First-principles data

diamond cubic Si in Fd-3m, interstitial Pt, charge +1, spin 1/2, about C2h symmetry, nucleus: Si with 4 Si at 2.32 to 2.36 Å, 2.32 Å from the atom with the most spin, mean of 2 alike by PBEsol on HSE06 geometries (remark: probably depends on the cell's size; the isotropic part lacks core polarization) => isotropic ²⁹Si hyperfine coupling a 2.15 MHz, axial ²⁹Si hyperfine coupling b (A∥ = a + 2b) -0.75 MHz